Simulation summary

1. Mo(110)-(2×1) with 0.5 ML of O in threefold hollow sites, surface Mo atom (bonded to 2 O and 10 Mo, and to N of the adsorbate; 1.0 Å below the adsorbate-free surface's top heavy atom) beside the adsorbed product of the step Ti(NMe2)4 → Ti(NMe2)3* + NMe2*, coverage 0.89 per nm²: r²SCAN on r²SCAN+rVV10 geometries (remark: the product may have lower forms) ground-state QTAIM charge of Mo 0.81 e, Q_Bader of Mo (final state, incl. core-hole charge) 0.34 e